First-principles data

crystal & symmetry & system & method & remark & result \\
\hline
reaction of MoO$_2$I$_2$ with N$_2$H$_4$ to form MoO$_2$(NH$_2$NH)I and HI in the gas phase & - & - & ωB97X-D3(BJ) & - & length of the first reactant's molybdenum–iodine bond undergoing reaction 2.57 Å; Mayer bond index for the Mo-I bond that reacts in the first reactant 1.12; Mo Hirshfeld charge (first reactant) 0.75 e; length of the reacting H–N bond in the second reactant 1.02 Å; Mayer bond order of the reacting H-N bond in the second reactant 0.99 \\
β-Si$_3$N$_4$ & - & interstitial H, charge 0, spin 1/2, about C3h symmetry, nucleus: N with 3 Si at 1.74 Å, 2.8 Å from the atom with the most spin, mean of 6 alike & r²SCAN on HSE06 geometries & this charge is never the stable one; in a test radical the isotropic part was over 25% off the all-electron value & isotropic ¹⁴N hfcc 0.36 MHz; b(¹⁴N) in A∥ = a + 2b 0.71 MHz \\
underdense amorphous InGaZnO$_4$ of density 5.53 g/cm³ & - & O atom (bonded to 1 In, 1 Ga and 1 Zn; 3.34 Å from the defect) at an O vacancy (charge +2; the missing O was bonded to 2 In and 2 Zn; nearest metals In at 2.0 Å, Zn at 2.5 Å, In at 2.6 Å, Zn at 3.1 Å and Zn at 3.3 Å) & HSE06 on r²SCAN geometries & such values missed their lab check; a learned potential made the glass; includes a lasting rearrangement of the glass & ¹⁷O C_Q -4.42 MHz \\
isolated Ti⁰–Ir⁰ atom pair & - & lowest electronic state found, relative to the separate atoms & scalar-relativistic Hartree-Fock & not checked against measurements; lacks spin-orbit coupling, which matters here & interaction energy at a separation of 1 Å 138.2 eV; interaction energy at a separation of 1.1 Å 83.87 eV; interaction energy at a separation of 1.2 Å 50.89 eV; interaction energy at a separation of 1.3 Å 30.65 eV; interaction energy at a separation of 1.4 Å 18.42 eV; interaction energy at a separation of 1.5 Å 11.23 eV \\
bare, unpassivated (001) surface of the C54 polymorph of TiSi$_2$ & - & F atom (in F4W; bonded to W; one of 2 alike) of reacted WF6 (split into F4W (on Si and Ti), F (on Si and Ti) and F (on Ti)), coverage 0.64 per nm² & RPBE ΔSCF on r²SCAN+rVV10 geometries & its lab check passed, but had no case like this; the thin slab distorts; the surface is metastable, as it has a lower form; other products may be lower & BE(F 1s) relative to the Fermi edge with single-line experimental calibration 684.52 eV \\
(101)-oriented α-cristobalite SiO$_2$ with 4.9 single surface silanol groups per square nanometer & - & etch step (*O)2SiF2 + CF4(g) → (*O)SiF3 + *OCF3 (CF4 breaking the Si-O back bond; once the site has reacted with 1 HF), 1.63 nm² cell & r²SCAN+rVV10 & charges from the smooth valence density & overall Bader (AIM) charge on the atoms of gas-phase origin at the TS geometry -0.04 e; total QTAIM charge of the gas-derived atoms with the reaction products adsorbed -0.28 e \\
gas-phase reaction Mo(OiPr)4 → MoH(OiPr)3 + Me2CO & - & - & transition-state theory on ωB97M(2)//PBE0-D3(BJ) & not checked against measurements; a ground state's spin is unsure & log10 of the high-pressure-limit rate constant in s⁻¹ at 200 °C -0.1; log10 of the high-pressure-limit rate constant in s⁻¹ at 300 °C 2.2; log10 of the high-pressure-limit rate constant in s⁻¹ at 400 °C 3.9 \\
an isolated pair of neutral Mg and Zr atoms & - & lowest electronic state found, relative to the separate atoms & scalar-relativistic Hartree-Fock & not checked against measurements & interaction energy at a separation of 0.2 Å 9062.7 eV; interaction energy at a separation of 0.25 Å 5620.5 eV; interaction energy at a separation of 0.3 Å 3661.8 eV; interaction energy at a separation of 0.35 Å 2507.9 eV; interaction energy at a separation of 0.4 Å 1796.4 eV; interaction energy at a separation of 0.45 Å 1329.6 eV \\
amorphous form of Ga$_2$O$_3$ & - & O atom (bonded to 3 Ga; 3.35 Å from the defect) at an O vacancy holding two H (charge +2; as one H on metal and a hydroxyl; the missing O was bonded to 3 Ga; nearest metals Ga at 1.8 Å, Ga at 1.9 Å, Ga at 2.4 Å, Ga at 3.1 Å and Ga at 3.5 Å) & HSE06 on r²SCAN geometries & such values missed their lab check; a learned potential made the glass & ¹⁷O C_Q 6.29 MHz \\
wurtzite Al0.75Sc0.25N with In on 8.33% of the cation sites & - & stress-free, one quasi-random Al32Sc12In4N48 cell & PBEsol & - & c-axis longitudinal speed of sound under open-circuit conditions 8.47 km s⁻¹ \\
coherent epitaxial Al film on Os(0001) & - & - & RPBE & the same calculation in r2SCAN+rVV10 missed its lab check on wetting & ΔE$_f$ (ML 1) per atom vs. unstrained bulk metal, negative for wetting -0.86 eV; per-atom energy of added monolayer 2 with the unstrained bulk metal as zero -0.23 eV; per-atom energy of added monolayer 3 with the unstrained bulk metal as zero 0.15 eV; energy per unit area to cover the bare substrate with one monolayer taken from the bulk metal -2.08 J/m^2; binding energy per atom of the first monolayer relative to free atoms (positive = bound) 4.02 eV; E$_{buried}$ − E$_{overlayer}$ per film atom, for the first monolayer under the top substrate layer 0.23 eV \\
SiC & #186 & Li_i at the (0001) quadruple Shockley-type stacking fault (4,4), 4H polytype, Zhdanov numbers counted towards the Si face, charge +1, relative to its lowest site in the bulk on the polar fault's lower-energy side & PBEsol on rescaled r²SCAN geometries (VASP) & not checked against measurements; uncertain by about 0.01 eV from the potential step across the fault & relative defect energy ΔE at a site neighbouring 4 C, 2.2 Å from the fault mid-plane on the anion-face side 0.120 eV; relative defect energy ΔE at a site neighbouring 4 C, 4.7 Å from the fault mid-plane on the anion-face side 0.063 eV \\
crystalline Y$_2$O$_3$ & Ia-3 & etch reaction 1/2 Y2O3(s) + 3 HCOOH(g) → Y(HCOO)3(g) + 1.5 H2O(g) & rev-vdW-DF2//r²SCAN+rVV10 & only r2SCAN+rVV10 has a lab check's verdict & net reaction energy per atom removed 0.48 eV \\
gaseous PtCp(OH) & - & name: (cyclopentadienyl)(hydroxo)platinum & ωB97M-V//ωB97X-D3(BJ) & - & singlet–triplet electronic energy gap (E$_T$ − E$_S$) 0.35 eV \\
SiH$_3$SiH$_2$SiH$_2$ adsorbate on the Si termination of TiSi(210) (axis convention b < c < a) & - & - & rev-vdW-DF2 & an adsorbate has partly split & net Bader charge of the adsorbate -0.89 e; change in work function due to adsorption of one adsorbate per 0.97 nm² 0.17 eV; highest unscaled harmonic adsorbate frequency ω$_{max}$ 2084 cm-1 \\
NiCl2 adsorbed on Si-terminated NiSi2(111) & - & - & RPBE//rev-vdW-DF2 & the same calculation in rev-vdW-DF2 missed its lab check on binding energies & harmonic Gibbs free energy of adsorption at 10 Pa and 200 °C -0.90 eV; harmonic Gibbs free energy of adsorption at 10 Pa and 300 °C -0.64 eV; harmonic Gibbs free energy of adsorption at 10 Pa and 400 °C -0.40 eV \\
Cd-doped wurtzite ZnO with Cd on 25% of cation sites & - & (0001) film at +2% biaxial strain, one quasi-random Zn36Cd12O48 cell, single domain & r²SCAN+rVV10 & - & clamped-ion term e33^(0) -0.58 C/m2; internal-strain term of e33 2.39 C/m2; frozen-ion elastic constant C33 253 GPa \\
Al(CH$_3$)$_2$(ads) + TiF$_4$(ads) → Al(CH$_3$)$_2$F(ads) + TiF$_3$(ads) on Al-terminated γ-TiAl(110) & - & - & optB88-vdW//rev-vdW-DF2 & this method puts whole depositions too far uphill & reaction energy with each species adsorbed separately 0.29 eV \\
aqueous cleavage of the Si-H bond of Si(SiH3)(CH3)(OH)-H (a cluster model of silicon with carbon) by HF2⁻ & - & 3 further explicit waters, etchant at 1 mol/L, associative path & ωB97M-V/SMD//B3LYP-D4 & this method missed its lab check & gas-phase electronic contribution to the activation free energy at 25 °C -60.0 kJ/mol; continuum solvation contribution to the Gibbs energy of activation at 25 °C 65.7 kJ/mol; zero-point correction to the Gibbs free energy barrier at 25 °C 2.6 kJ/mol; thermal enthalpy term in the activation free energy at 25 °C 0.4 kJ/mol; entropic barrier −TΔS‡ at 25 °C 51.4 kJ/mol \\
the reaction MoO2(NH2)Cl2* + H* → MoO2(NH2)Cl* + HCl* on Mo/N-terminated β-Mo2N(001) & - & - & r²SCAN+rVV10//rev-vdW-DF2 & the same calculation in rev-vdW-DF2 missed its lab check; close to its periodic image, so may depend on the cell's size; only an estimate, as no saddle converged & activation barrier with respect to the separately adsorbed reactants 1.79 eV \\
gas-phase electron–TiCl$_3$Br collision process yielding the TiCl$_3$⁺ fragment ion, a neutral Br atom and 2 free electrons & - & - & B2GP-PLYP-D3(BJ)//ωB97X-D3(BJ) & not checked against measurements & thermochemical reaction threshold ΔE(0 K) 12.17 eV \\
isolated C⁰–Hf⁰ atom pair & - & lowest electronic state found, classical scattering by the repulsive part of the potential, by centre-of-mass energy & scalar-relativistic r²SCAN & not checked against measurements & diffusion cross section at 100 eV 2.55 Å²; diffusion cross section at 300 eV 1.55 Å²; diffusion cross section at 1000 eV 0.773 Å²; diffusion cross section at 3000 eV 0.362 Å² \\
an interstitial O2 molecule in amorphous In2O3 & - & at a site beside a void where it rests at charge 0 as a triplet O2 molecule, with O bonded to In at 2.50 Å, and O bonded to no metal, Fermi level at the conduction band minimum, against O2 gas & HSE06 & a learned potential made the glass; not checked against measurements, and a related check on crystals missed; without dispersion; one site in one model; includes a lasting rearrangement of the glass & formation energy of the defect in the -2 charge state 0.12 eV \\
the reaction SiF2I2* → SiF2I* + I* on Co/Si-terminated CoSi(100) & - & - & harmonic transition-state theory on rev-vdW-DF2 & this method missed its lab check on barriers & log10 of the rate constant of the forward reaction in s⁻¹ at 200 °C 11.7; log10 of the rate constant of the forward reaction in s⁻¹ at 300 °C 11.9; log10 of the rate constant of the forward reaction in s⁻¹ at 400 °C 12.0; 300 °C reverse rate constant per site at unit coverages, log10(k/s⁻¹) -2.0; log10 of the reaction probability per gas-surface collision at 300 °C 0.0 \\
amorphous In-Ga-Zn oxide (In:Ga:Zn = 1:3:6) & - & O atom (bonded to 2 Ga and 1 Zn; 3.93 Å from the defect) at an O vacancy holding one H (charge +1; as H on metal; the missing O was bonded to 1 Ga and 3 Zn; nearest metals Ga at 1.7 Å, Zn at 2.1 Å, Zn at 2.4 Å, Zn at 2.8 Å and Zn at 3.3 Å) & HSE06 on r²SCAN geometries & such values missed their lab check; a learned potential made the glass & ¹⁷O C_Q 5.20 MHz \\
theta-Al$_2$O$_3$ & #12 & F–vacancy defect pair (F$_{\mathrm{O}}$–V$_{\mathrm{O}}$), in its lowest form at each charge & DD-r²SCAN & not checked against measurements & relaxation volume of the defect with charge +1, electron chemical potential at the VBM -0.7 Å³; relaxation volume in charge state +1 with the Fermi level at the conduction band minimum 6.5 Å³; sensitivity of the defect formation energy to biaxial tensile strain in the (001) plane, charge state +1, electron chemical potential at the VBM 45 meV/%; formation energy change per unit tensile strain under [100] uniaxial stress, q = +1, E$_F$ at the valence band maximum -18 meV/% \\
single interstitial Rh atom in a-HfSiO$_4$ & - & charge +3, Fermi level at mid-gap, mean over cells' lowest sites & r2SCAN & not checked against measurements; a learned potential made the glass & dissolution energy relative to bulk Rh 4.50 eV; insertion energy relative to an isolated Rh atom -0.91 eV \\
AlI + H → Al + HI (all species adsorbed on Al-terminated Al$_3$Ta(110)) & - & - & optB88-vdW//rev-vdW-DF2 & the same calculation in rev-vdW-DF2 missed its lab check; the surface itself rearranges; probably too high; only an estimate, as no saddle converged & activation barrier with respect to the separately adsorbed reactants 1.14 eV \\
titanium aluminum carbide Ti$_2$AlC & #194 & V_C–H complex & RPBE on rescaled r²SCAN geometries & not checked against measurements & log₁₀ c$_v$ for 50% H trapping at 100 °C (c$_v$ in vacancies per host atom) -6.9; log₁₀ c$_v$ for 50% H trapping at 400 °C (c$_v$ in vacancies per host atom) -3.9; log₁₀ c$_v$ for 50% H trapping at 800 °C (c$_v$ in vacancies per host atom) -2.5 \\
clean (0001) surface of ruthenium & - & (benzene)(1,3-cyclohexadiene)ruthenium adsorbed on a full inhibitor layer of (dimethylamino)trimethylsilane (bound by SiMe3(NMe2) → SiC5H14N* + ½ H2; 1.9 per nm²), 1.57 nm² cell & r²SCAN+rVV10 & not checked against measurements & non-dissociative adsorption energy (negative if bound) -0.64 eV \\
the gas-phase ion-pair formation e⁻ + GeMe3(SiH3) → GeMe2(SiH3)⁺ + CH3⁻ + e⁻ & - & - & r²SCAN-D4//ωB97X-D3(BJ) & not checked against measurements & thermochemical reaction threshold ΔE(0 K) 9.75 eV \\
diamond-cubic Ge & Fd-3m & As on Ge's site, charge +1 & r2SCAN & - & isotropic on-site force constant of As 10.5 eV/Å² \\